DFT results

With r2SCAN meta-GGA, we obtain for orthorhombic AlAsO4 (#20) a K/G of 0.59, a longitudinal speed of sound of 4.02 km/s, a transverse sound velocity of 2.90 km/s, an average sound velocity of 3.13 km/s, a T_D of 377 K and a minimum lattice thermal conductivity κ_min of 0.89 W/(m K).
With r2SCAN meta-GGA, we obtain for monoclinic CdReO4I (#12) an electron effective mass along [010] of 3.1 m0, an electron effective mass along a of 7.3 m0 and an effective electron mass along c* of 9.7 m0.
With r²SCAN shifted to the HSE06 gap, we obtain for monoclinic Cs3KTc2O8 (#12) a computed absorption edge offset above E_g of 0.09 eV, an E_onset (direct absorption, α = 10/μm) of 1.91 eV, a linear absorption coefficient (direct transitions, 589 nm) of 0.061 per μm and a theoretical maximum power conversion efficiency of a 0.5 μm thick solar cell from direct absorption of 13.9 %.
Calculations on orthorhombic HfNbCr (#74) with r2SCAN meta-GGA yield an absolute value of the nuclear quadrupole coupling constant of niobium of 39.5 MHz, a highest-frequency Nb NQR line of 6.09 MHz, a principal EFG component V_zz at the Cr site of -1.16 ×10²¹ V/m², a Cr quadrupolar asymmetry parameter η_Q of 0.76, an absolute value of the nuclear quadrupole coupling constant of chromium of 4.20 MHz and a highest-frequency Cr NQR line of 2.29 MHz.